Computed values

| compound | case | theory | remark | result |
|---|---|---|---|---|
| low-density a-InGaZnO<sub>4</sub> (ρ = 5.53 g/cm³) | In atom (bonded to 6 O at 2.13 to 2.55 Å), defect-free, melt-quenched sample 1 | r²SCAN with semicore states | such values missed their lab check, which had only other elements; a learned potential made the glass; the sign means little, as η is near 1 | quadrupole coupling C_Q of ¹¹⁵In 177 MHz |
| amorphous In-Ga-Zn-O (In:Ga:Zn = 2:1:1) | In atom (bonded to 5 O; 3.66 Å from the defect) at interstitial H (charge +1; as a hydroxyl; nearest metals In at 2.6 Å, Ga at 2.6 Å, In at 2.7 Å, Ga at 2.8 Å and In at 2.8 Å) | r²SCAN | such values missed their lab check, which had only other elements; a learned potential made the glass | quadrupole coupling C_Q of ¹¹⁵In -128 MHz; field-gradient asymmetry η 0.88 |
| amorphous In-Ga-Zn-O (In:Ga:Zn = 10:1:1) | In atom (bonded to 5 O; to 4 O without the defect; 3.19 Å from the defect) at an O vacancy holding two H (charge +2; as one H on metal and a hydroxyl; the missing O was bonded to 3 In; nearest metals In at 1.8 Å, In at 2.3 Å, In at 2.3 Å, In at 3.2 Å and In at 3.6 Å) | r²SCAN | such values missed their lab check, which had only other elements; a learned potential made the glass | quadrupole coupling C_Q of ¹¹⁵In 202 MHz; field-gradient asymmetry η 0.46 |
| amorphous indium-zinc oxide (1:1 In:Zn) | In atom (bonded to 5 O at 2.08 to 2.42 Å), defect-free, melt-quenched sample 2 | HSE06 on r²SCAN geometries | such values missed their lab check, which had only other elements; a learned potential made the glass | quadrupole coupling C_Q of ¹¹⁵In 186 MHz |
| amorphous indium-zinc oxide (2:1 In:Zn) | In atom (bonded to 5 O; 2.52 Å from the defect) at interstitial H (charge -1; as a hydroxyl; nearest metals In at 2.3 Å, Zn at 2.3 Å, In at 2.4 Å, In at 2.5 Å and In at 2.9 Å) | r²SCAN | such values missed their lab check, which had only other elements; a learned potential made the glass; it may ionize in a larger cell; metals trap two of the electrons, and in HSE06 such forms are almost never as stable as charge +1; includes a lasting rearrangement of the glass | quadrupole coupling C_Q of ¹¹⁵In -202 MHz; field-gradient asymmetry η 0.47 |
| amorphous indium-gallium oxide (1:1 In:Ga) | In atom (bonded to 5 O; 2.65 Å from the defect) at interstitial H (charge +1; as a hydroxyl; nearest metals In at 2.7 Å, Ga at 2.7 Å, In at 2.7 Å, Ga at 2.8 Å and In at 2.9 Å) | HSE06 on r²SCAN geometries | such values missed their lab check, which had only other elements; a learned potential made the glass; includes a lasting rearrangement of the glass; the sign means little, as η is near 1 | quadrupole coupling C_Q of ¹¹⁵In 186 MHz |
| amorphous In<sub>2</sub>O<sub>3</sub> | In atom (bonded to 5 O; 3.64 Å from the defect) at interstitial H (charge +1; as a hydroxyl; nearest metals In at 2.9 Å, In at 2.9 Å, In at 2.9 Å, In at 3.1 Å and In at 3.1 Å) | LAK on r²SCAN geometries | such values missed their lab check, which had only other elements; a learned potential made the glass | quadrupole coupling C_Q of ¹¹⁵In 102 MHz |
| amorphous In-Ga-Zn-O (In:Ga:Zn = 2:1:2) | In atom (bonded to 6 O at 2.08 to 2.40 Å), defect-free, melt-quenched sample 2 | r²SCAN | such values missed their lab check, which had only other elements; a learned potential made the glass | quadrupole coupling C_Q of ¹¹⁵In 254 MHz; field-gradient asymmetry η 0.24 |
| amorphous In-Ga-Zn-O (In:Ga:Zn = 2:1:3) | In atom (bonded to 5 O at 2.04 to 2.28 Å), defect-free, melt-quenched sample 1 | r²SCAN with semicore states | such values missed their lab check, which had only other elements; a learned potential made the glass | quadrupole coupling C_Q of ¹¹⁵In -227 MHz |
| amorphous indium-gallium oxide (3:1 In:Ga) | In atom (bonded to 5 O; 2.60 Å from the defect) at interstitial H (charge -1; as a hydroxyl; nearest metals In at 2.4 Å, In at 2.5 Å, In at 2.6 Å, Ga at 2.9 Å and In at 2.9 Å) | LAK on r²SCAN geometries | such values missed their lab check, which had only other elements; a learned potential made the glass; it may ionize in a larger cell; metals trap two of the electrons, and in HSE06 such forms are almost never as stable as charge +1 | quadrupole coupling C_Q of ¹¹⁵In -185 MHz |
| amorphous In-Ga-Zn-O (In:Ga:Zn = 4:2:3) | In atom (bonded to 5 O at 2.08 to 2.25 Å), defect-free, melt-quenched sample 5 | HSE06 on r²SCAN geometries | such values missed their lab check, which had only other elements; a learned potential made the glass | quadrupole coupling C_Q of ¹¹⁵In 353 MHz |
| amorphous In-Ga-Zn oxide (In:Ga:Zn = 4:1:1) | In atom (neighbours O at 2.11, 2.15, 2.17, 2.21 and 2.27 Å; nearest metal Ga at 3.29 Å; 2.17 Å from the defect) at an O vacancy (charge +2; the missing O was bonded to 3 In and 1 Ga; nearest metals In at 2.2 Å, Ga at 2.2 Å, In at 2.4 Å, In at 2.7 Å and Zn at 3.0 Å) | HSE06 on r²SCAN geometries | such values missed their lab check, which had only other elements; a learned potential made the glass; includes a lasting rearrangement of the glass | quadrupole coupling C_Q of ¹¹⁵In -138 MHz; field-gradient asymmetry η 0.32 |